## α-cristobalite SiO2(101) with 4.9 × 10¹⁴ NH2 cm⁻², etch step (*O)2SiF2 + HCl(g) → (*O)SiClF2 + *OH (HCl breaking the Si-O back bond; once the site has reacted with 1 HF), computational cell spanning 1.63 nm² in the surface plane
transition-state theory on HSE06-D3(BJ)//r2SCAN+rVV10 results
remark: r2SCAN+rVV10 missed its lab check on barriers; a proton is already shared or passed in the adsorbed state; the surface is metastable, as it has a lower form
log10 of the rate constant in s⁻¹ for reaction from the adsorbed state at 25 °C: -15.8
log10 of the rate constant in s⁻¹ for reaction from the adsorbed state at 250 °C: -3.7
log10 of the rate constant in s⁻¹ for reaction from the adsorbed state at 600 °C: 2.7

## H-terminated Ge(100)-(2×1) (one H per dimer atom), etch step (*Ge)2GeF2 + HF(g) + NH3(g) → (*Ge)GeF3 + *GeH + NH3(g) (HF breaking the Ge-Ge back bond, with NH3 as the proton's relay; once the site has reacted with 1 HF), computational cell spanning 1.28 nm² in the surface plane
transition-state theory on HSE06-D3(BJ)//r2SCAN+rVV10 with a ωB97M-V cluster correction results
remark: r2SCAN+rVV10 missed its lab check on barriers
log10 of the rate constant in s⁻¹ for reaction from the adsorbed state at 25 °C: -13.1
log10 of the rate constant in s⁻¹ for reaction from the adsorbed state at 250 °C: -2.2
log10 of the rate constant in s⁻¹ for reaction from the adsorbed state at 600 °C: 3.6

## β-phase Si3N4(0001) at coverages of 6.0 NH2 nm⁻² and 6.0 NH nm⁻², reaction N-SiH2(NEt2)* + N2H4 → N-SiH2(NHNH2)* + HNEt2 (co-reactant's ligand exchange; following N-H* + SiH2(NEt2)2 → N-SiH2(NEt2)* + HNEt2; the grafted Si is bonded to one NH of the surface), calculated in a cell of 1.50 square nanometers
transition-state theory on HSE06-D3(BJ)//r2SCAN+rVV10 results
remark: r2SCAN+rVV10 missed its lab check on barriers
log10 of the rate constant (s⁻¹) for reaction from the adsorbed state at 300 °C: 0.1
log10 of the rate constant (s⁻¹) for reaction from the adsorbed state at 400 °C: 1.8

## Si (001) 2x1 (clean surface), reaction SiHCl3(g) → SiCl3* + H* (dissociative adsorption) at facing atoms of two dimer rows (bare Si and bare Si), calculated in a cell of 2.36 square nanometers
transition-state theory on rev-vdW-DF2//r2SCAN+rVV10 results
remark: r2SCAN+rVV10 missed its lab check on barriers; a bare dimer is flat rather than buckled in some state; a spin crossing wasn't calculated
log10 of the rate constant (s⁻¹) for reaction from the adsorbed state at 800 °C: 8.7
log10 of the rate constant (s⁻¹) for reaction from the adsorbed state at 1000 °C: 9.3

## hydroxylated anatase TiO2(001), OH_t density = 4.7 nm⁻² (t = terminal), reaction O-Ti(OiPr)3* → O-Ti(OH)(OiPr)2* + MeCH=CH2 (alkene elimination; following O-H* + Ti(OiPr)4 → O-Ti(OiPr)3* + iPrOH; the grafted Ti is bonded to one O and one OH of the surface), cell cross-section 1.28 nm² parallel to the surface
transition-state theory on r2SCAN+rVV10 results
remark: not checked against measurements; the forward barrier counts from a state in which a bond has already changed
log10 k_int (k_int in s⁻¹, from an intermediate) at 100 °C: -9.6
log10 k_int (k_int in s⁻¹, from an intermediate) at 200 °C: -4.8
log10 k_int (k_int in s⁻¹, from an intermediate) at 300 °C: -1.6
log10 k_int (k_int in s⁻¹, from an intermediate) at 400 °C: 0.7